* Nb2RuIrO8 [Imm2], (001) plane strained biaxially by +1.5%, remaining dimensions unchanged: r²SCAN largest spin moment on one atom 0.739 μB, energy relative to the unstrained cell 8.334 meV/atom, mean in-plane stress, positive in tension 8.102 GPa
* Ba7Sb3N2 [I4/mmm], at 1.5 GPa: PET-OMat-S (machine-learned potential) volume 34.9 Å³/atom
* RbMgAuTe2 [Cmme]: PET-MAD-S 1.6 (machine-learned potential) lowest optical phonon at the zone centre (negative if imaginary) 20.44 cm⁻¹
* ZnS [P63mc], +2.25% uniaxial strain along [1-100]: HSE06 computed band gap 3.31 eV [experiment: unstrained ZnS (β (cubic)): band gap = 3.6 eV (direct)]
* Al4As3Sb [R3m]: PBE0 computed band gap 1.94 eV
* Sr2Co2In [Immm], alternating spin-up and spin-down (001) planes: r²SCAN+rVV10 density of states within about 0.4 eV of the Fermi level 0.650 states/eV per atom, largest spin moment on one atom 1.904 μB, energy relative to the ferromagnetic start 9.59 meV per Co atom
* Nb4CdC2As [P-6m2]: PET-OMAD-S (machine-learned potential) (remark: without LO-TO splitting) highest zone-center phonon 627 cm-1
* silicon monoselenide [P63mc]: LDA formation energy 0.22 eV/atom
* C4H7I2NTe2 [Cc], +1.2% uniaxial strain along [001]: PBEsol volume 16.7 Å³/atom
* Ag2Co3 [I4/mmm]: PET-OMat-S (machine-learned potential) elastic constant C44 60.70 GPa, Poisson's ratio (Hill average) 0.366, longitudinal speed of sound in a polycrystal 4.182 km/s, transverse speed of sound in a polycrystal 1.920 km/s, elastic Debye temperature 268.9 K
* MnSe [P-3m1], +2% biaxial strain in the (0001) plane: r²SCAN+rVV10 strain normal to the (0001) plane -1.891 %
* PbZrO3 [P21/m]: r²SCAN shear modulus (Hill average) 46.88 GPa, Young's modulus (Hill average) 121.5 GPa, Poisson's ratio (Hill average) 0.296, longitudinal speed of sound in a polycrystal 4.438 km/s, transverse speed of sound in a polycrystal 2.388 km/s